Task: estimate the DFT (r2SCAN) result for interstitial O near the interface of SiO2 on the polar faces of GaN (0.2 Å into the GaN from interface 1, the Ga face, (0001), of GaN against SiO2, bonded to 2 Ga + 1 N at charge +2, bonded to 3 Ga at charge -2) (remark: one site in one model; the same calculation in HSE06 missed its lab check).
Answer: 0/-2 trap level above the GaN valence band edge 1.56 eV